Q: What does RPBE ΔSCF on r2SCAN+rVV10 geometries give for a surface Ni atom (bonded to 6 Si, and to Hf of the adsorbate; 1.3 Å below the adsorbate-free surface's top heavy atom; one of 2 alike) beside reacted HfI4 (split into HfI2 (on Ni and Si), I (on Ni) and I (on Si)) on bare NiSi (010) substrate (Pnma axes, b < a, c) (surface coverage 0.89 nm⁻²) (remark: its lab check passed, but had no case like this; the thin slab distorts; the surface is metastable, as it has a lower form; other products may be lower)?
A: The Ni 2p3/2 binding energy shift relative to the substrate peak is -0.53 eV.

Q: What does r2SCAN+rVV10 + harmonic transition-state theory on rescaled rev-vdW-DF2 geometries and vibrations give for near-surface H diffusion into the Sc-terminated ScSi(010) slab (axes c < a < b, the most weakly bound atom of an adsorbed layer of 10.3 H atoms/nm² (6 per cell), with the others left on the surface, from its most stable site on the surface to that up to 2.15 Å deep, no tunneling) (remark: not checked against measurements)?
A: The decadic logarithm of the 200 °C rate coefficient in s⁻¹ is 1.4, the decadic logarithm of the 300 °C rate coefficient in s⁻¹ is 3.5 and the decadic logarithm of the 400 °C rate coefficient in s⁻¹ is 4.9.

Task: estimate the r2SCAN ΔSCF on r2SCAN+rVV10 geometries result for a C atom (bonded to 3 H and C; 2.4 Å above the adsorbate-free surface's top heavy atom) of intact adsorbed acetylacetone (enol) on hydroxyl-covered α-Al2O3(0001) bearing 5.1 bridging and 5.1 terminal OH per nm² (surface coverage 0.73 nm⁻²) (remark: a bond of the surface opens).
Answer: C 1s core ionization energy (relative to the vacuum level of the surface with no adsorbate, calibrated using one experimental peak) 291.92 eV

Q: What does r2SCAN on r2SCAN+rVV10 geometries give for the reaction B-O + CH3OH → B-OCH3 + H-O of one molecule with one B-O bond in borophosphosilicate glass (BPSG) with 3 B and 2 P atoms per 14 Si atoms (Si28B6P4O75 cell) (single reaction site chosen for low E_product, 1.35 Å bond, first shell of attacked B: 3 O, of leaving O: 1 B and 1 Si, θ(B–O–Si) = 155°) (remark: barely checked against measurements; the glass is a bond-switching model; probably about 0.2 eV too low, to judge by coupled cluster on molecules; a higher saddle may lie on the way)?
A: The TS energy (relative to the isolated molecule and bare glass) is 1.18 eV and the energy barrier relative to the most stable pre-reaction complex at the bond is 1.53 eV.

Q: What does r2SCAN give for a Zn atom (bonded to 4 O; 3.63 Å from the defect) at an O vacancy (charge +2; the missing O was bonded to 1 Ga and 2 Zn; nearest metals Zn at 2.0 Å, Zn at 2.7 Å, Ga at 2.7 Å, Zn at 2.8 Å and Zn at 3.0 Å) in amorphous Ga-Zn-O with Ga:Zn = 1:5 (remark: such values missed their lab check; a learned potential made the glass; includes a lasting rearrangement of the glass)?
A: The ⁶⁷Zn quadrupolar coupling constant C_Q is 41.0 MHz and the quadrupolar asymmetry parameter η_Q is 0.70.

Task: estimate the RPBE ΔSCF on r2SCAN+rVV10 geometries result for a Ni atom (bonded to 6 C, and to Si and Co of the surface) of intact adsorbed NiCp2 on adsorbate-free (111) surface of CoSi2 with Si/Co/Si as its top three atomic layers (surface coverage 0.91 nm⁻²) (remark: its lab check passed, but had no case like this; partly dissociated, with a bond stretched by over 18%; its calibration, in a metal, may not carry over; less sure for a transition metal in a compound).
Answer: Ni 2p3/2 binding energy (referenced to the Fermi level, calibrated to one measured line) 852.88 eV

Task: estimate the r2SCAN result for Ni at the coincidence interface of Ir(111) with cubic (3C) SiC(111) terminated by Si (area per solute 0.77 nm², supercell with 4:3 surface cells, rotation angle 30°, in-plane strains in SiC of 1.9% and 1.9%) (remark: this method missed its lab check; an idealized interface, with no sites tried inside the SiC; the conductor would break within itself first).
Answer: change in ideal work of separation per segregant atom, Rice-Wang thermodynamic model, segregant on the Ir fracture surface (negative if embrittling) 0.06 eV and change in work of separation per area for cleavage that leaves the solute on iridium 0.01 J/m^2

Task: estimate the r2SCAN+rVV10 result for cubic zinc-blende AlN with 12.5% of the cations substituted by Ca and 12.5% by Sn (fully relaxed, single Al36Ca6Sn6N48 SQS) (remark: not checked against measurements).
Answer: ΔE relative to wurtzite 39.3 meV per formula unit

Q: What does DD-PBE0 on HSE06 geometries give for a La-for-Zr substitution in zircon (ZrSiO4) (charge +1, spin 1, about C1 symmetry, nucleus: La with 8 O at 2.30 to 2.60 Å, part of the defect, 4.86 Å from the atom with the most spin) (remark: the defect's images may have set the spin's place)?
A: The ∫(ρ↑ − ρ↓) dV over the atom's Voronoi cell is 0.010 electrons.

Q: What does HSE06 give for a Rh-for-Si substitution in 4H-carborundum (4H polytype, charge -2, spin 3/2, on the hexagonal site of Si, about C3v symmetry, nucleus: Si with 4 C at 1.82 to 1.90 Å, 3.07 Å from the atom with the most spin, mean of 6 alike) (remark: the isotropic part lacks core polarization)?
A: The ²⁹Si HFC A_xx (principal value of smallest magnitude) is -2.62 MHz, the middle principal silicon-29 HFC value by magnitude is -3.22 MHz and the largest-magnitude principal value of the ²⁹Si hyperfine tensor is -3.27 MHz.

Task: estimate the r2SCAN with semicore states result for an O atom (bonded to 3 In at 2.06 to 2.14 Å) in amorphous In-Ga-Zn oxide (In:Ga:Zn = 4:1:1) (defect-free, quenched sample 6) (remark: such values missed their lab check; a learned potential made the glass).
Answer: C_Q(¹⁷O) 4.05 MHz

Q: What does r2SCAN give for W diffusion by exchange with a vacancy in cubic IrAl (Pm-3m) (Al-site substitutional–vacancy pair, vacancy also on the Al site)?
A: The net atomic charge of W from Bader analysis, lowest-energy state is 1.27 e, the W magnetic moment in the lowest-energy configuration is 0 μ_B, the relaxation volume in the lowest-energy state is -0.3 Å^3, the d_min(W-Ir) in the lowest-energy configuration is 2.56 Å and the d_min(W-Al) in the lowest-energy configuration is 3.02 Å.

Q: What does r2SCAN on r2SCAN+rVV10 geometries give for an O atom (in C4H10AlO3; bonded to 2 O) of the adsorbed product of the step O-AlEt2* + O3 → O-AlEt(OOOEt)* (earlier: AlEt3 monomer binds at O-H and loses Et as C2H6) on silanol-terminated SiO2 (α-cristobalite, (101) face) with 4.9 single ≡Si–OH sites per nm² (surface coverage 0.61 nm⁻²) (remark: the product may have lower forms)?
A: The O Bader charge (ground state) is -0.07 e.

Q: What does rev-vdW-DF2 give for the band of the symmetric C-H stretch of CH3 bonded to C (one mode per cell) at the reacting site after the step O-H* + ZnEt2 → O-ZnEt* + C2H6 on amorphous InGaZnO4 with 6.9 OH/nm² (1.2 nm² per periodic cell) (remark: such values missed their lab check in r2SCAN+rVV10; one small patch, and a learned potential made the glass; the product may have lower forms)?
A: The harmonic vibrational wavenumber ν̃ is 2915 1/cm.

Task: estimate the LC-ωPBE-D3(BJ)/SMD//B3LYP-D4 result for the aqueous cleavage of the Al-N bond of AlCl2(H2O)-NHAl(OH)2(H2O) (a cluster model of AlN) by HCl (3 further explicit waters, etchant at 1 mol/L, its parts already together, a path on which the metal first binds the new group) (remark: this method missed its lab check; a structure keeps a stray imaginary mode; the metal has fewer neighbors than in many solids, so may react far more easily than its film; the metal may hold too few waters; ωB97M-V's barriers on metals are below measured ones; forms with a further bridge, which can be much lower, were left out).
Answer: maximum Gibbs energy rise from the reactants or any minimum to a later transition state at 25 °C 82.8 kJ/mol and log10 of the Eyring rate constant per bond (s⁻¹) at 25 °C and 1 M preassociated etchant -1.7

Task: estimate the PBEsol on HSE06 geometries result for C on N's site next to P on Si's site in Si2N2O (Cmc21) (charge -1, spin 1/2, about C1 symmetry, nucleus: Si with 1 O at 1.63 Å and 3 N at 1.71 to 1.74 Å, 3.0 Å from the atom with the most spin) (remark: this charge is never the stable one; the isotropic part lacks core polarization).
Answer: Si-29 contact hyperfine constant -30.7 MHz and ²⁹Si dipolar hyperfine coupling T (A∥ = a_iso + 2T) -2.06 MHz

Q: What does r2SCAN give for an O atom (bonded to 1 In and 3 Zn; 3.20 Å from the defect) at an O vacancy (charge 0; the missing O was bonded to 4 Zn; nearest metals Zn at 1.6 Å, Zn at 1.7 Å, Zn at 1.8 Å, Zn at 1.8 Å and Ga at 3.5 Å) in amorphous In-Ga-Zn oxide (In:Ga:Zn = 1:1:4) (remark: such values missed their lab check; a learned potential made the glass)?
A: The C_Q(¹⁷O) is -2.05 MHz and the quadrupolar asymmetry parameter η_Q is 0.89.

Task: estimate the r2SCAN result for a Zn atom (bonded to 5 O; 3.46 Å from the defect) at an O vacancy (charge 0; the missing O was bonded to 2 In and 1 Zn; nearest metals Zn at 1.3 Å, In at 2.1 Å, In at 2.2 Å, Ga at 2.9 Å and Ga at 3.0 Å) in amorphous phase of In-Ga-Zn-O with 2:1:3 cation stoichiometry (remark: such values missed their lab check; a learned potential made the glass).
Answer: ⁶⁷Zn quadrupolar coupling constant C_Q 17.0 MHz and quadrupolar asymmetry parameter η_Q 0.65

Q: What does r2SCAN give for a Co-for-In substitution in zinc blende indium(III) arsenide (q = -1, 3 unpaired spins) (remark: the host's gap nearly or wholly closes in this functional)?
A: The direction-independent on-site spring constant k of cobalt is 7.8 eV/Å².

Task: estimate the optB88-vdW//rev-vdW-DF2 result for Al(CH2CHCH2)Cl2 surface species on a Ni2Al3(10-11) slab with aluminum termination (remark: the same calculation in rev-vdW-DF2 missed its lab check on binding energies).
Answer: harmonic Gibbs free energy of adsorption at 10 Pa and 200 °C -1.38 eV, harmonic Gibbs free energy of adsorption at 10 Pa and 300 °C -1.07 eV and harmonic Gibbs free energy of adsorption at 10 Pa and 400 °C -0.76 eV

Q: What does HSE06 give for a Zn-for-Zr substitution in monoclinic zirconium oxide (charge -1, spin 1/2, about C1 symmetry, nucleus: O with 1 Zn at 2.00 Å and 2 Zr at 2.02 to 2.08 Å, 2.72 Å from the atom with the most spin) (remark: this charge is never the stable one)?
A: The ¹⁷O principal hyperfine coupling constant (smallest in magnitude) is -3.59 MHz, the principal component of A(¹⁷O) with the second-largest magnitude is -3.65 MHz, the largest-magnitude principal value of the ¹⁷O hyperfine tensor is -21.5 MHz and the core spin-polarisation contribution to A_iso(¹⁷O) is 4.91 MHz.

Q: What does r2SCAN give for an O atom (bonded to 1 In, 1 Ga and 2 Zn; 2.51 Å from the defect) at an O vacancy holding one H (charge -1; as H on metal; the missing O was bonded to 2 In and 2 Zn; nearest metals Zn at 1.8 Å, In at 1.9 Å, In at 1.9 Å, Zn at 2.5 Å and Zn at 3.1 Å) in amorphous phase of In-Ga-Zn-O with 5:1:6 cation stoichiometry (remark: not checked against measurements; a learned potential made the glass; the structure isn't a minimum in HSE06; metals trap two of the electrons, and in HSE06 such forms are almost never as stable as charge +1; without the cell's charged background, about 0.2 eV higher per unit of positive charge; with the core hole its sign may differ)?
A: The ΔE_B(O 1s, initial state) with respect to the pristine-film O average is 0.25 eV and the initial-state oxygen 1s core-electron binding energy minus that of the same atom without the defect is 0.11 eV.

Q: What does PBE0-D3(BJ)//ωB97X-D3(BJ) give for the gas-phase ligand exchange Rh(EtCp)(CO)2 + AlCl3 → RhCl(CO)2 + Al(EtCp)Cl2 (remark: not checked against measurements)?
A: The relative enthalpy ΔH of the singlet TS in step 2 of 2 at 298 K (separated reactants as zero) is -3.9 kJ/mol.

Q: What does DLPNO-CCSD(T)/CBS//B3LYP-D4 plus ωB97M-V/SMD solvation give for the wet-etch step in which F⁻ cleaves the Si-O bond of Si(CH2OH)(OH)2-OSiH3, a cluster representing a low-κ film or a silane monolayer, in aqueous solution (3 additional explicit water molecules, 1 M etchant, associative mechanism) (remark: this method missed its lab check)?
A: The Gibbs energy change ΔG for forming the prereaction complex from the separated reactants at 25 °C is 20.0 kJ/mol, the ΔG‡(TS1) vs. separated reactants (Si–F formation, 25 °C) is 39.4 kJ/mol, the relative Gibbs energy of the intermediate adduct (25 °C, separated reactants taken as zero) is 20.1 kJ/mol, the Gibbs free energy change ΔG on going from the separated reactants to the second TS (Si–O scission) at 25 °C is 56.5 kJ/mol and the Gibbs free energy of the product complex relative to the separated reactants at 25 °C is 34.4 kJ/mol.

Task: estimate the binary-encounter-Bethe (BEB) theory on G0W0 levels//ωB97X-D3(BJ) result for gaseous Et2S (name: diethyl sulfide) (remark: this method missed its lab check).
Answer: total electron-impact ionization cross section at the peak 16.2 Å²

Q: What does r2SCAN+rVV10//rev-vdW-DF2 give for the reaction Al(CH3)2Cl* → Al(CH3)Cl* + CH3* on Al-terminated Al3Ta(110) precovered with 17.9 Ta per nm² (1.4 nm² cell) (remark: the same calculation in rev-vdW-DF2 missed its lab check on clean surfaces' barriers; a bond is so stretched that an adsorbate may be little more than its pieces; an adsorbed state may be short-lived; it may split as it lands; no saddle, as the path falls straight to the products; further bonds break past the saddle)?
A: The ΔE_max of the proposed path vs. adsorbed reactant is 0.03 eV.

Task: estimate the r2SCAN+rVV10 result for a surface Cu atom (bonded to 9 Cu, and to In of the adsorbate; level with the adsorbate-free surface's top heavy atom; one of 3 alike) beside intact adsorbed InCp on bare Cu(111) surface (surface coverage 1.14 nm⁻²).
Answer: smallest bond length d(Cu–Cu) 2.48 Å, d_max(Cu–Cu) 2.57 Å and surface–adsorbate Cu–In bond length 2.61 Å

Task: estimate the HSE06 result for a Si dangling bond (backed by three O) with Sb in place of the Si near the interface of SiO2 on Si(110) (depth in a-SiO2 = 4.3 Å, relative to interface 2) (remark: one site in one model).
Answer: total spin magnetization in charge state 0 0.00 μ_B, closest-neighbor bond length of the Sb atom, to O, charge state 0 1.906 Å and net atomic charge on the Sb atom from IAO population analysis, charge state 0 1.58 e

Task: estimate the DD-r2SCAN result for a pair made of a Ga vacancy defect and a Zn-for-Ga substitution in wurtzite gallium(III) nitride (P6_3mc) (total magnetic moment 2 μB for q = 0 and 3 μB for q = -1, metastable configuration at q = 0) (remark: the same atoms are lower as another defect; may be a broken-symmetry spin state; the spin is unsure; such values missed their lab check).
Answer: Franck–Condon relaxation energy in charge state 0 after a vertical transition from charge state -1 0.60 eV, Huang-Rhys parameter for charge state 0, from the relaxed geometry of charge state -1 15, effective vibrational energy ħΩ of the charge 0 state along the 0/-1 configuration coordinate 34 meV, Franck–Condon relaxation energy in charge state -1 after a vertical transition from charge state 0 0.47 eV, Huang-Rhys parameter for charge state -1, from the relaxed geometry of charge state 0 12 and effective vibrational energy ħΩ of the charge -1 state along the 0/-1 configuration coordinate 32 meV

Q: What does RPBE at r2SCAN's lattice give for a pair made of an O interstitial and a P-for-Si substitution in beta-trisilicon tetranitride (charge 0, Cs symmetry, local vibrational mode: the highest of 3, mainly a stretch of P-O)?
A: The ω_harm is 1154 1/cm.

Task: estimate the r2SCAN result for a Re-for-Y substitution in YAG (yttrium aluminum garnet).
Answer: nearest-neighbour Re–O distance, charge state -2 2.08 Å and off-center displacement of Re (charge state -2) 1.01 Å

Q: What does LAK on r2SCAN geometries give for F-43m AlP with [Mg_Al] = 1.5×10²¹ cm⁻³ (6.25% of Al sites) (periodic charge-neutral doping, pristine r2SCAN lattice constants, SOC not included) (remark: not checked against measurements)?
A: The band velocity at the Fermi surface normalized to the undoped band's (corrected for the dopant array's band folding) is 0.90, the Bloch spectral weight of the unfolded band at the Fermi level E_F is 70 %, the contribution of magnesium orbitals to the band on the Fermi surface (FS) is 1.9 % and the site-projected band weight at the Fermi surface (replaced atom, before doping) is 1.1 %.